Crystal & Space group & Case & Theory & Remark & Result \\
\hline
m-Hf₀.₅Zr₀.₅O₂ (111) slab in vacuum (P21/c, 2 cation layers) & - & alternating Hf/Zr layers, coverage of 4 H₂O per 49 Å² surface cell on each side & HSE06 on r²SCAN+rVV10 geometries & the same calculation in r2SCAN+rVV10 missed its lab check & surface energy (mean of both faces, relative to the crystal and free H2O at 0 K) -0.08 J/m2; total-energy change on adsorption per H₂O added to the pristine slab (negative if stabilizing) -1.029 eV \\
m-ZrO₂ (011) slab in vacuum (P21/c, 8 cation layers) & - & 3 O replaced by 2 F apiece on each surface per 38 Å² cell & r²SCAN on r²SCAN+rVV10 geometries & not checked against measurements & surface energy (mean of both faces, relative to the crystal and free HF and H2O at 0 K) -0.95 J/m2; ΔE vs. bulk m-phase (P21/c) and free HF and H₂O at 0 K -282.0 meV per cation; reaction energy relative to the bare film per O replaced by 2 F, consuming HF and releasing H₂O (negative if favorable) -2.006 eV; unsigned vacuum potential jump ΔV_vac between opposite faces 0.00 eV \\
m-HfO₂ (011) slab in vacuum (P21/c, 8 cation layers) & - & after adsorption of 1 HF per 37 Å² on each of the two surfaces & one-shot HSE06 on r²SCAN+rVV10 orbitals and geometries & not checked against measurements & surface energy (mean of both faces, relative to the crystal and free HF at 0 K) 0.38 J/m2; ΔE vs. bulk m-phase (P21/c) and free HF at 0 K 110.9 meV per cation; total-energy change on adsorption per HF added to the pristine slab (negative if stabilizing) -2.869 eV \\
CoSi₂(310) & Fm-3m, no. 225 & - & r²SCAN+rVV10//rev-vdW-DF2 & not checked against measurements & surface energy 2.61 J/m2 \\